DFT results

[r2SCAN meta-GGA] PbCuAsO4 [P-1]: depth of the self-trapped hole's level = 1.06 eV, hole self-trapping energy = 0.48 eV
[r2SCAN meta-GGA] As3CsO8 [C2/c]: depth of the self-trapped hole's level = 2.73 eV, hole self-trapping energy = 0.93 eV, depth of the level of a hole self-trapped on O = 2.73 eV
[r2SCAN+rVV10] Ba2F4O3W [Cc]: depth of the self-trapped hole's level = 3.64 eV, hole self-trapping energy = 1.42 eV
[r2SCAN meta-GGA] Na2O6Si2Zn [Fdd2]: depth of the self-trapped hole's level = 2.18 eV, hole self-trapping energy = 0.868 eV
[r2SCAN meta-GGA] La2Mo3O12 [C2/c]: depth of the self-trapped hole's level = 2.73 eV, hole self-trapping energy = 0.941 eV
[r2SCAN meta-GGA] Nd2SiS5 [P21/c]: depth of the self-trapped hole's level = 0.91 eV, hole self-trapping energy = 0.18 eV
[r2SCAN+rVV10] CFO3Tl3 [P6_3/m]: depth of the self-trapped hole's level = 2.06 eV, hole self-trapping energy = 0.83 eV
[r2SCAN+rVV10] F16Ge7 [Cc]: depth of the self-trapped hole's level = 3.75 eV, hole self-trapping energy = 1.689 eV
[r2SCAN meta-GGA] monoclinic CaO6Sr2W: depth of the self-trapped hole's level = 2.21 eV, hole self-trapping energy = 0.882 eV
[r2SCAN+rVV10] C12F10N2 [C2/c]: depth of the self-trapped hole's level = 1.41 eV, hole self-trapping energy = 0.666 eV
[r2SCAN meta-GGA] Na2O3Zn2 [P4_32_12]: depth of the self-trapped hole's level = 0.63 eV, hole self-trapping energy = 0.199 eV
[r2SCAN meta-GGA] davemaoite (CaO3Si) [Pm-3m]: depth of the self-trapped hole's level = 1.28 eV, hole self-trapping energy = 0.21 eV, depth of the level of a hole self-trapped on O = 1.28 eV
[r2SCAN+rVV10] CF5NS [Pnma]: depth of the self-trapped hole's level = 3.73 eV, hole self-trapping energy = 1.25 eV, hole hopping barrier = 0.326 eV
[r2SCAN meta-GGA] Ca5Ga6O14 [Cmc2_1]: depth of the self-trapped hole's level = 2.52 eV, hole self-trapping energy = 1.09 eV
[r2SCAN meta-GGA] orthorhombic perovskite O3ScY: depth of the self-trapped hole's level = 1.83 eV, hole self-trapping energy = 0.471 eV
[r2SCAN meta-GGA] Ba2O5W [P1]: depth of the self-trapped hole's level = 1.69 eV, hole self-trapping energy = 0.74 eV, depth of the level of a hole self-trapped on O = 1.69 eV
[r2SCAN meta-GGA] O6Pb2Si [C2/c]: depth of the self-trapped hole's level = 1.21 eV, hole self-trapping energy = 0.482 eV
[r2SCAN meta-GGA] huntite-type B4Ga3O12Y [R32]: depth of the self-trapped hole's level = 2.31 eV, hole self-trapping energy = 0.857 eV
[r2SCAN meta-GGA] tetragonal SiS2 [I-42d]: depth of the self-trapped hole's level = 0.57 eV, hole self-trapping energy = 0.045 eV
[r2SCAN+rVV10] P4S6 [P2_1/m]: depth of the self-trapped hole's level = 0.53 eV, hole self-trapping energy = 0.092 eV
[r2SCAN meta-GGA] ErO6Sm3 [R-3]: depth of the self-trapped hole's level = 1.27 eV, hole self-trapping energy = 0.475 eV
[r2SCAN meta-GGA] F6ORa4 [P4_2/nmc]: depth of the self-trapped hole's level = 2.19 eV, hole self-trapping energy = 1.087 eV
[r2SCAN meta-GGA] Bi2CaO4 [C2/c]: depth of the self-trapped hole's level = 1.63 eV, hole self-trapping energy = 0.622 eV
[r2SCAN meta-GGA] BiO3Tm [R3c]: depth of the self-trapped hole's level = 1.37 eV, hole self-trapping energy = 0.56 eV
[r2SCAN meta-GGA] Ga2Si2O7 [P21/c]: depth of the self-trapped hole's level = 2.64 eV, hole self-trapping energy = 1.099 eV
[r2SCAN+rVV10] magnesite (MgCO3) [R-3c]: depth of the self-trapped hole's level = 2.11 eV, hole self-trapping energy = 0.838 eV
[r2SCAN meta-GGA] Al2MgN4Si [I-42m]: depth of the self-trapped hole's level = 1.10 eV, hole self-trapping energy = 0.36 eV
[r2SCAN meta-GGA] GaAlS3 [Pnma]: depth of the self-trapped hole's level = 0.91 eV, hole self-trapping energy = 0.15 eV
[r2SCAN meta-GGA] AsCa2InN4 [Pmn2_1]: depth of the self-trapped hole's level = 0.64 eV, hole self-trapping energy = 0.20 eV
[r2SCAN meta-GGA] As2BaO8Sn [C2/m]: depth of the self-trapped hole's level = 2.34 eV, hole self-trapping energy = 0.921 eV
[r2SCAN meta-GGA] O10SnTi4 [P-1]: depth of the self-trapped hole's level = 1.13 eV, hole self-trapping energy = 0.17 eV
[r2SCAN meta-GGA] HfO8W2 [P2_13]: depth of the self-trapped hole's level = 2.71 eV, hole self-trapping energy = 1.046 eV